Relaxed structures from a DFT study of interstitial O near the interface of orthorhombic Hf0.5Zr0.5O2(100) on amorphous Al2O3

They can include metastable forms and reference structures, such as a clean host or a free molecule. Learned potentials proposed many of the starting structures, and made any amorphous part.

A periodic cell (Al54Hf25O182Zr25), relaxed in r2SCAN:
286
Lattice="11.3069 0 0 0.0483 11.343 0 0 0 24.4208" pbc="T T T"
O 6.197 1.595 0.107
O 7.103 3.978 0.066
O 3.6 8.195 0.096
O 4.476 10.784 0.084
O 1.388 3.427 0.169
O 4.68 4.495 0.235
O 8.614 6.146 0.194
O 7.461 8.756 0.153
O 10.065 10.127 0.37
O 8.95 2.184 0.479
O 11.12 6.481 0.538
O 1.807 11.003 0.519
Zr 6.422 11.084 0.942
Zr 1.908 1.667 1.138
Zr 4.126 6.402 1.055
Zr 8.855 4.267 1.167
Zr 11.088 8.371 1.223
Hf 1.067 5.082 1.424
Hf 9.867 0.64 1.545
Hf 5.536 3.042 1.465
Hf 7.524 7.231 1.518
Hf 3.245 9.74 1.452
O 3.786 1.824 1.798
O 8.171 10.962 1.968
O 10.649 4.034 2.07
O 1.544 8.59 2.055
O 5.919 6.166 2.246
O 9.445 7.93 2.416
O 0.414 1.141 2.494
O 2.798 5.637 2.527
O 5.088 10.206 2.459
O 7.31 3.408 2.57
O 6.063 1.212 2.704
O 3.864 7.998 2.722
O 1.634 3.397 2.777
O 8.362 5.68 2.805
O 10.591 10.265 2.833
O 0.382 6.379 3.12
O 7.1 8.546 3.122
O 2.646 10.934 3.116
O 9.393 1.766 3.216
O 4.878 3.929 3.226
Zr 4.355 0.635 3.722
Zr 8.822 9.66 3.709
Zr 11.154 2.892 3.785
Zr 2.116 7.423 3.788
Zr 6.591 5.124 3.875
Hf 7.556 1.838 4.076
Hf 3.073 4.081 4.113
Hf 9.883 6.366 4.077
Hf 5.327 8.649 4.088
Hf 0.81 10.895 4.089
O 3.17 2.013 4.613
O 0.942 8.853 4.636
O 7.72 11.11 4.62
O 9.998 4.333 4.657
O 5.444 6.612 4.705
O 0.152 1.27 5.126
O 2.418 5.818 5.135
O 9.218 8.091 5.093
O 4.693 10.382 5.116
O 6.942 3.524 5.2
O 5.805 1.296 5.365
O 1.313 3.544 5.398
O 8.097 5.826 5.388
O 3.555 8.119 5.374
O 10.363 10.364 5.407
O 8.844 2.01 5.828
O 4.351 4.277 5.843
O 11.129 6.554 5.816
O 6.622 8.836 5.811
O 2.092 11.065 5.826
Zr 1.964 1.776 6.403
Zr 8.757 4.076 6.419
Zr 4.237 6.356 6.413
Zr 11.016 8.623 6.395
Zr 6.521 10.893 6.386
Hf 9.989 0.603 6.713
Hf 5.51 2.864 6.747
Hf 0.972 5.133 6.723
Hf 7.771 7.412 6.717
Hf 3.269 9.686 6.735
O 3.807 1.689 7.275
O 10.598 3.958 7.287
O 6.093 6.237 7.259
O 1.55 8.56 7.286
O 8.335 10.79 7.293
O 0.469 1.088 7.726
O 2.748 5.634 7.721
O 7.284 3.39 7.789
O 9.54 7.931 7.765
O 5.066 10.179 7.791
O 6.173 1.131 8.025
O 1.629 3.366 8.033
O 8.463 5.659 7.994
O 3.916 7.936 7.998
O 10.673 10.181 8.007
O 9.415 1.729 8.479
O 4.916 3.962 8.488
O 0.39 6.266 8.453
O 7.184 8.492 8.465
O 2.704 10.785 8.488
Zr 4.419 0.556 9.037
Zr 11.126 2.835 9.045
Zr 6.643 5.14 9.026
Zr 2.138 7.372 9.011
Zr 8.875 9.69 9.069
Hf 3.107 4.001 9.343
Hf 0.843 10.791 9.286
Hf 7.624 1.831 9.425
Hf 9.899 6.373 9.355
Hf 5.399 8.57 9.404
O 5.387 6.523 9.835
O 3.223 1.957 9.895
O 0.942 8.781 9.91
O 10.058 4.337 9.958
O 7.731 11.139 9.958
O 2.44 5.712 10.246
O 0.219 1.16 10.292
O 6.988 3.554 10.395
O 9.302 8.092 10.425
O 4.763 10.317 10.496
O 8.074 5.86 10.558
O 10.335 10.398 10.607
O 5.756 1.315 10.703
O 1.329 3.449 10.687
O 3.544 8.06 10.667
O 6.749 8.845 11.04
O 8.901 1.994 11.153
O 4.352 4.223 11.215
O 11.126 6.571 11.186
O 2.137 10.892 11.167
Zr 1.943 1.533 11.5
Zr 4.139 6.277 11.631
Zr 8.674 4.155 11.66
Zr 11.078 8.713 11.657
Zr 6.542 10.848 11.713
Hf 0.879 5.038 11.868
Hf 7.898 7.398 11.979
Hf 10.033 0.555 12.134
Hf 3.428 9.557 12.12
Hf 5.413 2.764 12.153
O 5.952 6.72 12.392
O 10.519 4.059 12.601
O 3.527 1.897 12.711
O 2.391 5.974 12.713
O 8.479 10.616 12.668
O 1.532 8.515 12.792
O 0.45 1.522 12.893
O 7.132 3.462 12.974
O 8.416 5.706 13.127
O 9.686 8.048 13.142
O 11.113 10.309 13.11
O 6.324 0.998 13.197
O 5.194 9.98 13.2
O 3.892 7.737 13.431
O 1.496 3.827 13.739
O 9.469 1.9 13.843
Al 11.075 2.877 13.817
O 7.366 8.275 13.809
O 2.85 10.433 13.899
Al 2.158 7.162 14.049
Al 5.682 7.65 13.968
Al 2.972 2.823 14.13
O 4.482 3.738 14.126
Al 8.698 9.479 14.076
Al 1.194 9.892 14.199
Al 7.916 2.595 14.27
O 0.318 6.29 14.481
Al 6.403 0.314 14.82
Al 7.769 5.601 14.767
Al 10.18 7.288 14.755
O 6.009 5.982 14.855
Al 4.222 9.949 14.986
Al 4.513 5.091 15.217
O 7.804 10.553 15.24
O 8.301 3.999 15.348
Al 1.087 4.884 15.342
O 2.82 5.787 15.284
O 1.595 8.394 15.291
O 10.046 9.001 15.401
O 6.989 1.805 15.494
O 2.344 2.07 15.494
O 11.074 3.595 15.455
O 5.275 8.5 15.488
O 0.75 10.957 15.632
O 8.873 6.598 15.761
O 5.063 11.327 15.789
Al 9.643 3.583 16.422
Al 1.6 0.919 16.491
O 3.237 9.939 16.509
Al 11.007 9.927 16.59
Al 8.195 10.315 16.946
O 4.441 4.859 16.976
Al 6.062 8.16 17.033
Al 2.219 8.637 16.952
Al 7.326 1.985 17.179
O 1.235 5.198 17.178
O 9.091 2.165 17.282
O 7.798 8.659 17.329
Al 2.935 5.656 17.517
O 6.609 6.491 17.495
O 9.802 10.823 17.464
Al 4.309 11.03 17.477
O 10.056 4.818 17.573
O 7.251 0.284 17.728
Al 8.512 6.982 17.659
O 2.752 0.666 17.832
O 0.407 1.381 17.75
O 3.123 7.384 17.76
O 0.731 9.168 17.816
O 6.489 3.252 17.884
Al 5.931 4.868 17.945
O 5.306 9.453 17.937
O 8.791 5.18 18.208
O 10.26 7.218 18.23
Al 10.075 1.076 18.354
Al 0.098 5.797 18.485
O 5.025 0.344 18.999
Al 1.602 1.139 19.15
O 3.13 5.375 19.327
Al 11.314 8.312 19.283
Al 6.847 0.141 19.435
O 1.166 6.965 19.404
Al 4.972 9.243 19.623
O 1.642 2.903 19.73
O 5.843 4.944 19.708
O 10.184 2.21 19.784
O 7.93 6.861 19.831
Al 3.006 7.257 19.752
O 3.189 9.232 19.824
O 8.843 0.235 19.904
O 10.807 4.869 19.94
O 4.954 7.508 19.885
O 0.48 11.219 19.944
Al 9.008 5.206 20.169
O 9.801 8.91 20.172
O 6.832 1.65 20.35
O 4.426 2.85 20.348
Al 3.034 3.91 20.257
O 6.413 10.05 20.345
Al 4.381 1.098 20.441
Al 0.061 3.293 20.433
O 8.09 3.752 20.415
Al 6.253 6.48 20.377
O 2.703 0.582 20.492
Al 6.254 3.389 20.523
Al 8.605 2.03 20.64
Al 2.019 10.268 20.72
Al 10.242 10.595 20.659
O 0.802 8.949 20.944
Al 8.857 7.753 21.204
O 9.224 6.06 21.722
O 2.983 7.207 21.794
O 4.971 0.317 21.947
O 2.492 4.329 21.944
O 0.207 2.791 22.132
O 6.33 6.274 22.117
O 7.694 8.757 22.087
Al 6.303 10.324 22.101
O 6.202 3.507 22.325
O 8.738 2.067 22.41
Al 0.241 8.154 22.404
O 2.747 10.136 22.399
O 10.286 10.622 22.405
O 0.425 6.395 22.461
O 5.253 8.927 22.543
Al 2.087 5.935 22.647
Al 3.546 8.585 22.79
Al 1.782 3.007 22.922
O 9.845 8.067 22.947
Al 3.624 0.159 23.11
Al 6.533 7.816 23.14
O 2.725 1.626 23.386
Al 7.302 2.489 23.427
Al 10.182 2.494 23.422
Al 6.027 4.982 23.425
Al 10.05 6.04 23.367
Al 8.82 9.631 23.431
O 7.42 10.922 23.371
O 10.029 4.246 23.801
O 0.81 8.975 23.82
Al 0.245 10.719 23.81
O 11.146 1.133 24.241
O 2.398 5.859 24.375
O 5.919 6.713 24.376

A periodic cell (Al54Hf25O182Zr25), relaxed in r2SCAN:
286
Lattice="11.3069 0 0 0.0483 11.343 0 0 0 24.4208" pbc="T T T"
O 6.207 1.591 0.092
O 7.11 3.972 0.06
O 3.613 8.18 0.099
O 7.499 8.704 0.1
O 4.484 10.769 0.089
O 1.402 3.409 0.18
O 4.689 4.476 0.203
O 8.624 6.124 0.177
O 10.069 10.1 0.367
O 8.948 2.17 0.463
O 11.126 6.468 0.53
O 1.814 10.987 0.512
Zr 6.419 11.092 0.939
Zr 4.139 6.38 1.036
Zr 1.913 1.645 1.146
Zr 8.86 4.258 1.162
Zr 11.092 8.35 1.226
Hf 5.541 3.043 1.45
Hf 1.071 5.071 1.423
Hf 9.866 0.623 1.542
Hf 7.538 7.223 1.495
Hf 3.251 9.726 1.456
O 3.792 1.819 1.798
O 8.168 10.944 1.956
O 10.652 4.024 2.068
O 1.547 8.59 2.058
O 5.927 6.161 2.215
O 9.441 7.922 2.409
O 0.409 1.132 2.495
O 2.801 5.633 2.519
O 5.089 10.207 2.462
O 7.31 3.406 2.564
O 6.067 1.211 2.697
O 3.866 7.995 2.722
O 1.631 3.392 2.787
O 8.366 5.675 2.796
O 10.58 10.263 2.838
O 0.379 6.383 3.111
O 7.095 8.538 3.103
O 2.643 10.94 3.11
O 9.387 1.759 3.207
O 4.878 3.933 3.213
Zr 4.354 0.637 3.719
Zr 8.809 9.654 3.706
Zr 11.149 2.887 3.786
Zr 2.118 7.421 3.785
Zr 6.59 5.125 3.863
Hf 7.554 1.84 4.075
Hf 3.075 4.079 4.112
Hf 9.882 6.364 4.075
Hf 5.327 8.65 4.083
Hf 0.805 10.892 4.091
O 3.172 2.014 4.618
O 0.942 8.852 4.635
O 7.715 11.11 4.615
O 9.998 4.331 4.657
O 5.441 6.609 4.691
O 0.146 1.27 5.129
O 2.414 5.816 5.129
O 9.216 8.09 5.087
O 4.688 10.384 5.115
O 6.937 3.529 5.194
O 5.802 1.299 5.366
O 1.31 3.543 5.408
O 8.095 5.827 5.384
O 3.556 8.12 5.373
O 10.361 10.365 5.416
O 8.841 2.013 5.827
O 4.348 4.279 5.84
O 11.125 6.554 5.814
O 6.623 8.84 5.801
O 2.087 11.069 5.827
Zr 1.956 1.778 6.408
Zr 8.749 4.079 6.42
Zr 4.231 6.357 6.41
Zr 11.01 8.624 6.398
Zr 6.512 10.896 6.387
Hf 9.983 0.606 6.72
Hf 5.503 2.868 6.749
Hf 0.966 5.135 6.727
Hf 7.766 7.414 6.715
Hf 3.263 9.687 6.736
O 3.796 1.7 7.286
O 10.586 3.968 7.298
O 6.087 6.24 7.254
O 1.545 8.562 7.283
O 8.325 10.801 7.297
O 0.459 1.096 7.736
O 2.739 5.643 7.716
O 7.273 3.396 7.786
O 9.53 7.937 7.762
O 5.056 10.187 7.791
O 6.159 1.14 8.032
O 8.456 5.662 7.998
O 3.91 7.941 7.997
O 10.661 10.188 8.017
O 1.617 3.375 8.053
O 9.404 1.743 8.487
O 4.905 3.965 8.492
O 0.381 6.272 8.455
O 7.17 8.499 8.456
O 2.691 10.794 8.488
Zr 4.402 0.566 9.043
Zr 6.632 5.145 9.029
Zr 2.131 7.372 9.01
Zr 11.113 2.85 9.059
Zr 8.857 9.701 9.076
Hf 0.831 10.812 9.29
Hf 7.611 1.842 9.431
Hf 3.102 3.997 9.364
Hf 9.89 6.379 9.359
Hf 5.392 8.571 9.404
O 5.38 6.528 9.834
O 3.199 1.955 9.917
O 0.934 8.796 9.903
O 10.061 4.35 9.991
O 7.713 11.155 9.962
O 2.438 5.716 10.247
O 0.198 1.177 10.311
O 6.991 3.568 10.397
O 9.298 8.1 10.419
O 4.744 10.319 10.496
O 8.067 5.87 10.564
O 10.31 10.423 10.615
O 5.74 1.331 10.714
O 1.316 3.463 10.724
O 3.527 8.053 10.661
O 6.766 8.865 11.024
O 8.89 2.009 11.167
O 4.358 4.22 11.221
O 11.123 6.59 11.188
O 2.111 10.9 11.17
Zr 1.908 1.54 11.53
Zr 4.114 6.266 11.64
Zr 11.069 8.743 11.639
Zr 8.64 4.161 11.68
Zr 6.519 10.854 11.711
Hf 0.83 5.045 11.898
Hf 7.88 7.403 11.979
Hf 3.395 9.541 12.104
Hf 10.021 0.598 12.162
Hf 5.381 2.747 12.203
O 5.918 6.786 12.377
O 3.47 1.948 12.747
O 10.475 4.096 12.658
O 2.374 5.941 12.732
O 8.454 10.668 12.696
O 1.509 8.529 12.791
O 0.42 1.596 12.928
O 7.127 3.402 13.008
O 8.325 5.704 13.141
O 9.677 8.077 13.121
O 11.11 10.341 13.102
O 6.172 0.938 13.214
O 5.178 9.869 13.168
O 3.835 7.723 13.427
O 1.42 3.863 13.849
O 7.37 8.283 13.818
O 9.458 1.934 13.895
Al 11.018 2.932 13.921
Al 5.633 7.772 13.913
O 2.84 10.476 13.873
O 4.444 3.797 14.118
Al 2.13 7.17 14.05
Al 8.685 9.502 14.072
Al 2.929 2.877 14.168
Al 1.188 9.925 14.191
Al 7.965 2.704 14.373
O 0.344 6.343 14.444
Al 10.228 7.354 14.705
Al 6.422 0.337 14.844
Al 7.715 5.692 14.813
O 5.949 6.098 14.876
Al 4.191 10.03 14.975
Al 4.484 5.146 15.216
O 2.785 5.825 15.344
O 1.59 8.433 15.292
O 7.782 10.53 15.267
Al 1.014 4.931 15.379
O 10.054 9.044 15.389
O 7.028 1.812 15.51
O 2.317 2.096 15.524
O 8.212 4.093 15.454
O 5.238 8.602 15.45
O 10.913 3.757 15.558
O 0.751 10.987 15.623
O 8.98 6.615 15.694
O 5.009 0.038 15.792
Al 1.601 0.926 16.51
O 3.232 9.99 16.509
Al 11.035 9.944 16.593
Al 9.527 3.846 16.66
O 4.368 4.725 16.942
Al 2.242 8.662 16.949
Al 6.009 8.299 16.976
Al 8.22 10.225 16.956
Al 7.345 1.929 17.206
O 1.157 5.222 17.201
O 7.1 5.843 17.293
O 7.781 8.523 17.266
O 9.084 2.254 17.35
Al 2.903 5.652 17.486
O 9.805 10.812 17.461
Al 4.31 11.084 17.488
Al 8.728 6.845 17.57
O 7.285 0.22 17.731
O 5.941 6.672 17.743
O 2.76 0.696 17.848
O 0.405 1.357 17.769
O 3.115 7.383 17.755
O 0.783 9.227 17.827
O 9.504 5.085 17.904
O 6.377 3.044 18.009
Al 5.816 4.66 17.961
O 5.292 9.519 17.955
O 10.359 7.313 18.155
Al 10.067 1.087 18.349
Al 0.045 5.818 18.5
O 5.045 0.396 18.997
Al 1.605 1.122 19.168
O 3.136 5.361 19.302
Al 0.07 8.35 19.283
Al 6.841 0.138 19.434
O 1.17 6.961 19.421
Al 4.967 9.227 19.639
O 1.678 2.881 19.736
O 5.827 4.89 19.704
O 8.028 6.724 19.687
O 10.237 2.183 19.811
Al 3.012 7.239 19.754
O 3.187 9.223 19.821
O 8.873 0.228 19.886
O 10.877 4.835 19.942
O 4.955 7.51 19.954
O 0.504 11.194 19.967
Al 9.075 5.147 20.107
O 9.824 8.891 20.147
O 8.121 3.713 20.272
Al 3.058 3.905 20.255
Al 6.289 6.445 20.285
O 6.405 10.048 20.339
O 6.863 1.602 20.414
O 4.439 2.837 20.379
O 2.716 0.565 20.506
Al 4.386 1.091 20.458
Al 0.112 3.263 20.454
Al 6.279 3.34 20.494
Al 8.639 2.004 20.631
Al 2.033 10.257 20.736
Al 10.254 10.579 20.656
O 0.817 8.941 20.958
Al 8.893 7.706 21.159
O 9.248 6.012 21.672
O 2.986 7.195 21.8
O 2.515 4.32 21.944
O 4.973 0.301 21.958
O 6.4 6.258 22.044
O 7.719 8.719 22.021
Al 6.305 10.32 22.097
O 0.246 2.775 22.15
O 6.273 3.504 22.296
O 8.774 2.084 22.394
Al 0.26 8.125 22.404
O 2.763 10.113 22.409
O 10.281 10.597 22.402
O 0.436 6.367 22.455
O 5.276 8.915 22.544
Al 2.099 5.919 22.646
Al 3.571 8.565 22.792
Al 1.819 3.001 22.936
O 9.857 8.026 22.912
Al 3.628 0.141 23.118
Al 6.563 7.783 23.083
Al 10.058 6.019 23.345
O 2.744 1.613 23.4
Al 7.338 2.482 23.425
Al 10.208 2.483 23.423
Al 6.059 4.976 23.386
Al 8.832 9.598 23.404
O 7.432 10.892 23.363
O 10.046 4.232 23.799
O 0.81 8.954 23.822
Al 0.244 10.696 23.812
O 11.147 1.111 24.244
O 5.92 6.681 24.315
O 2.402 5.841 24.373

A periodic cell (Al54Hf25O182Zr25, charge -2), relaxed in r2SCAN:
286
Lattice="11.3069 0 0 0.0483 11.343 0 0 0 24.4208" pbc="T T T"
O 6.201 1.583 0.058
O 8.581 6.122 0.143
O 3.65 8.184 0.092
O 7.483 8.721 0.136
O 4.479 10.785 0.089
O 1.377 3.408 0.157
O 4.692 4.476 0.214
O 10.104 10.141 0.394
O 11.123 6.367 0.544
O 1.822 11.012 0.534
O 9.056 2.21 0.554
Zr 6.437 11.066 0.903
Zr 4.141 6.386 1.034
Zr 1.914 1.659 1.133
Zr 8.869 4.261 1.121
Zr 11.062 8.282 1.092
Hf 5.55 3.031 1.443
Hf 1.091 5.048 1.432
Hf 3.23 9.72 1.436
Hf 7.547 7.22 1.501
Hf 9.891 0.623 1.554
O 3.791 1.82 1.79
O 1.506 8.554 2.01
O 8.166 10.958 1.957
O 10.65 4.024 2.065
O 5.933 6.168 2.208
O 9.462 7.927 2.391
O 5.088 10.196 2.45
O 0.427 1.139 2.498
O 7.314 3.412 2.534
O 2.821 5.623 2.521
O 6.066 1.211 2.689
O 3.847 7.997 2.716
O 1.642 3.382 2.78
O 8.376 5.675 2.787
O 10.556 10.307 2.892
O 0.394 6.332 3.136
O 7.099 8.536 3.104
O 2.643 10.909 3.123
O 9.399 1.757 3.241
O 4.885 3.927 3.205
Zr 4.352 0.629 3.709
Zr 8.808 9.654 3.706
Zr 11.147 2.887 3.783
Zr 2.094 7.43 3.768
Zr 6.596 5.124 3.852
Hf 7.559 1.834 4.064
Hf 3.08 4.083 4.108
Hf 9.892 6.36 4.069
Hf 5.318 8.655 4.07
Hf 0.801 10.892 4.106
O 3.177 2.01 4.617
O 0.933 8.851 4.637
O 7.722 11.111 4.622
O 9.996 4.328 4.656
O 5.436 6.609 4.67
O 0.144 1.274 5.137
O 2.416 5.825 5.12
O 9.22 8.088 5.082
O 4.689 10.387 5.11
O 6.939 3.523 5.167
O 5.802 1.295 5.365
O 1.317 3.549 5.403
O 8.098 5.822 5.374
O 3.554 8.129 5.367
O 10.371 10.36 5.462
O 8.829 2.004 5.838
O 4.347 4.284 5.831
O 11.122 6.557 5.82
O 6.623 8.842 5.788
O 2.09 11.075 5.836
Zr 1.945 1.781 6.413
Zr 8.747 4.072 6.415
Zr 4.234 6.369 6.398
Zr 10.997 8.622 6.43
Zr 6.516 10.895 6.391
Hf 5.488 2.867 6.74
Hf 0.972 5.144 6.724
Hf 7.768 7.413 6.7
Hf 3.267 9.694 6.741
Hf 9.961 0.595 6.752
O 6.091 6.231 7.218
O 3.781 1.709 7.299
O 10.591 3.977 7.286
O 1.546 8.572 7.288
O 8.304 10.796 7.329
O 0.452 1.089 7.743
O 7.25 3.408 7.745
O 2.742 5.66 7.701
O 9.513 7.931 7.767
O 5.056 10.195 7.79
O 6.146 1.147 8.035
O 8.46 5.66 7.999
O 3.927 7.953 7.987
O 1.617 3.38 8.052
O 10.623 10.18 8.07
O 7.145 8.478 8.425
O 9.39 1.786 8.475
O 4.899 3.961 8.491
O 0.384 6.278 8.457
O 2.685 10.792 8.499
Zr 6.644 5.165 9.02
Zr 2.15 7.364 9.003
Zr 4.406 0.557 9.066
Zr 11.093 2.881 9.056
Zr 8.785 9.665 9.167
Hf 0.815 10.803 9.295
Hf 7.589 1.877 9.415
Hf 3.111 3.962 9.379
Hf 9.89 6.373 9.379
Hf 5.398 8.567 9.423
O 5.351 6.518 9.788
O 0.943 8.787 9.899
O 3.181 1.926 9.955
O 10.046 4.368 9.982
O 7.757 11.213 9.987
O 2.453 5.697 10.236
O 0.138 1.176 10.3
O 7.045 3.622 10.321
O 9.373 8.081 10.444
O 4.77 10.314 10.475
O 8.062 5.935 10.606
O 3.506 8.056 10.637
O 5.749 1.347 10.731
O 1.295 3.448 10.709
O 10.311 10.412 10.671
O 6.978 8.923 10.929
O 8.868 2.058 11.137
O 4.346 4.173 11.241
O 11.172 6.599 11.206
O 2.062 10.873 11.192
Zr 1.832 1.507 11.533
Zr 4.126 6.253 11.612
Zr 11.112 8.705 11.618
Zr 8.574 4.2 11.726
Zr 6.551 10.833 11.755
Hf 0.857 5.026 11.903
Hf 9.965 0.692 12.087
Hf 7.879 7.408 12.13
O 5.914 6.92 12.249
Hf 3.43 9.508 12.154
Hf 5.252 2.656 12.291
O 10.455 4.168 12.607
O 2.444 5.838 12.742
O 3.328 1.869 12.809
O 8.476 10.745 12.803
O 0.314 1.629 12.914
O 1.428 8.463 12.896
O 5.315 9.624 12.928
O 7.016 3.331 12.95
O 8.286 5.666 13.181
O 9.675 8.137 13.208
O 11.05 10.367 13.175
O 5.94 0.836 13.264
O 3.794 7.68 13.298
O 9.345 2.095 13.84
O 1.343 3.838 13.791
Al 10.91 3.015 13.903
Al 5.534 7.754 13.886
O 2.822 10.389 13.899
Al 9.515 9.846 14.022
Al 2.207 7.079 14.075
Al 2.822 2.863 14.181
O 4.41 3.618 14.171
O 7.33 7.845 14.172
Al 1.131 9.755 14.329
Al 7.829 2.776 14.402
O 0.493 6.311 14.452
O 5.726 5.999 14.629
Al 10.362 7.271 14.708
Al 6.092 0.299 14.942
Al 7.554 6.025 14.941
Al 4.459 5.019 15.213
O 10.962 8.834 15.247
O 2.178 8.416 15.338
Al 3.758 9.81 15.323
O 7.99 4.206 15.437
Al 1.049 4.854 15.424
O 2.783 5.658 15.366
O 5.022 8.552 15.412
O 6.954 1.734 15.502
O 10.806 3.9 15.524
O 9.508 10.705 15.536
O 7.024 10.309 15.644
O 2.177 2.408 15.665
O 0.953 11.025 15.723
O 4.583 0.077 15.77
O 9.192 6.537 15.76
Al 6.4 8.834 16.492
Al 1.686 1.055 16.562
Al 9.366 4.095 16.573
Al 10.976 10.127 16.593
Al 8.384 10.457 16.872
O 4.519 4.833 16.975
O 6.945 6.29 16.98
O 3.148 9.96 16.977
Al 2.186 8.572 17.125
Al 7.407 2.016 17.172
O 9.151 2.389 17.164
O 8.077 8.682 17.244
O 1.196 5.185 17.262
Al 2.983 5.585 17.517
Al 8.627 6.901 17.569
Al 4.318 11.15 17.556
O 7.494 0.394 17.841
O 0.515 1.5 17.812
Al 6.116 4.883 17.761
O 3.107 7.299 17.832
O 0.655 9.133 17.815
O 5.498 9.555 17.828
O 2.866 0.904 17.881
O 9.953 10.899 17.878
O 6.526 3.204 17.969
O 9.062 5.058 18.016
Al 10.151 1.298 18.154
O 10.328 7.102 18.382
Al 0.246 5.817 18.639
O 5.135 0.36 19.004
Al 1.695 1.133 19.223
O 3.121 5.318 19.345
Al 0.054 8.327 19.319
Al 6.949 0.101 19.491
O 5.911 4.992 19.535
O 1.235 6.986 19.52
Al 5.039 9.195 19.459
O 7.892 6.849 19.606
O 10.12 2.068 19.78
O 1.655 2.843 19.845
O 10.87 4.712 19.841
Al 3.076 7.225 19.765
O 4.983 7.486 19.829
O 3.258 9.211 19.805
Al 9.071 5.155 19.918
O 0.6 11.251 20.067
O 9.858 8.944 20.153
O 8.654 0.134 20.332
O 4.451 2.877 20.303
Al 6.278 3.424 20.334
Al 3.034 3.881 20.293
Al 6.27 6.466 20.306
O 6.406 9.981 20.333
O 6.768 1.666 20.379
Al 0.029 3.151 20.432
O 8.14 3.735 20.359
O 2.856 0.55 20.507
Al 4.529 1.127 20.452
Al 10.26 10.649 20.643
Al 8.549 1.962 20.695
Al 2.103 10.25 20.735
Al 8.789 7.753 20.886
O 0.862 8.944 20.963
O 9.333 6.174 21.502
O 3.08 7.164 21.807
O 5.064 0.336 21.986
O 2.482 4.317 21.972
O 6.426 6.272 22.038
O 0.169 2.735 22.14
O 7.849 8.676 22.06
Al 6.351 10.31 22.076
O 6.161 3.578 22.205
O 0.448 6.435 22.45
Al 0.227 8.206 22.422
O 2.848 10.105 22.397
O 10.367 10.493 22.411
O 8.683 2.088 22.459
Al 2.099 5.943 22.646
O 5.355 8.901 22.563
Al 3.643 8.559 22.779
Al 1.758 2.977 22.908
Al 3.671 0.161 23.085
Al 6.635 7.776 23.103
Al 7.161 2.522 23.287
Al 10.042 6.067 23.29
O 9.954 8.009 23.3
O 2.732 1.61 23.369
Al 10.151 2.488 23.449
Al 6.037 4.999 23.374
Al 8.885 9.577 23.428
O 7.462 10.86 23.371
O 9.997 4.263 23.721
O 0.917 8.993 23.813
Al 0.283 10.708 23.825
O 11.159 1.114 24.224
O 5.918 6.674 24.3
O 7.104 3.943 24.416
O 2.407 5.853 24.378
